[DFT (PBEsol)] Cd₂Mg₄SOTe₄ (space group C2, monoclinic): effective mass of electrons = 0.15 m_e
[DFT (r2SCAN)] Ir₂SOCl₂ (space group Pm, monoclinic) (remark: doubtful: it includes the strain energy of another functional's geometry): mixing enthalpy with respect to P3m1 IrSCl and P3m1 IrOCl = 3.912 meV per atom
[DFT (r2SCAN)] Zn₂SnGeN₄ (space group I4̄, tetragonal): calculated band gap = 1.2 eV
[TM] GaBAs₂ (space group P3m1, trigonal), +1.2% isotropic strain within the (0001) plane (remark: doubtful: the cell isn't fully relaxed): calculated smallest valence-to-conduction band gap at the same k-point = 0.257 eV
[DFT (PBEsol)] Al₃P₂As (space group P4̄m2, tetragonal): ε(0) = 11
[HLE16] Hg₃Zn₅S₇Se (space group P3m1, trigonal): effective mass of electrons = 0.27 m_e
[DFT (PBEsol)] scandium tin nitride (Sc₆Sn₂N) (space group Fm3̄m, cubic): mean atomic volume = 19 A^3/atom
[rVV10] Ca₃Tl₃SeS₂Cl₃ (space group Cm, monoclinic), under uniaxial strain of -1% in the [100] direction: frequency of the lowest Γ-point optical mode (negative values denote imaginary frequencies) = 41.36 1/cm
[DFT-LDA] hafnium tin sulfide (HfSn₂S₆) (space group R3̄, rhombohedral), 2 GPa: calculated smallest valence-to-conduction band gap at the same k-point = 0.748 eV
[r2SCAN+D4] Be2CdZn2Te5 (space group I-4m2): calculated band gap = 2.0 eV
[rVV10] CaAgSeBr (space group R3̄m, rhombohedral), with the lattice vectors of CaAgSeI: frequency of the lowest Γ-point optical mode (negative values denote imaginary frequencies) = 29.63 1/cm
[DFT (r2SCAN)] titanium osmium silicide (TiOs₂Si) (space group Fm3̄m, cubic): mass density = 14.02 g/cc, nearest-neighbor distance averaged over all atoms = 2.599 angstrom, a = 6.003 angstrom, average Si-site bond length (8 nearest neighbors) = 2.599 angstrom